{"compound": "iridium cobalt germanide IrCoGe2", "space_group": "P4/mmm, #123", "system": "(110) surface plane, film 6.2 angstroms in thickness", "method": "PET-OMat-S (machine-learned potential)", "specific surface energy [J/m^2]": 0.8}
{"compound": "niobium germanide Nb3Ge2", "space_group": "P4/mbm, #127", "system": "(100) surface plane, film 6.8 angstroms in thickness", "method": "PET-OMat-S (machine-learned potential)", "specific surface energy [J/m^2]": 2.0}
{"compound": "cesium zinc iodide CsZnI3", "space_group": "C2/m, #12", "system": "(001) surface plane, film 12.3 angstroms in thickness", "method": "PET-OMAD-S (machine-learned potential)", "specific surface energy [J/m^2]": 0.0}
{"compound": "cadmium metagermanate (CdGeO3)", "space_group": "C2/c, #15", "system": "(001) surface plane, film 7.9 angstroms in thickness", "method": "PBEsol", "specific surface energy [J/m^2]": 1.1}
{"compound": "Pd8Al intermetallic", "space_group": "I4/mmm, #139", "system": "(001) surface plane, film 3.9 angstroms in thickness", "method": "MEAM (force field)", "specific surface energy [J/m^2]": 1.7}
{"compound": "ordered Mg0.25Cd0.5Zn0.25Se (11-20) surface", "space_group": "P3m1, #156", "system": "film 4.2 angstroms in thickness", "method": "PBEsol", "specific surface energy [J/m^2]": 0.3}
{"compound": "strontium lead selenide SrPbSe2", "space_group": "P4/mmm, #123", "system": "(110) surface plane, film 18.4 angstroms in thickness", "method": "PBEsol", "remark": "doubtful", "specific surface energy [J/m^2]": 0.2}
{"compound": "CoGaGe", "space_group": "P4/nmm", "system": "(100) surface, 9.8 Å film", "method": "LDA", "remark": "doubtful: it includes the strain energy of another functional's geometry", "specific surface energy [J/m^2]": 1.4}